DFT results

Task: estimate the DFT-PBE result for the barium strontium titanium oxide BaSrTi2O6 in No. 123 (at 1.5 GPa).
Answer: volume 12.6 Å³ per atom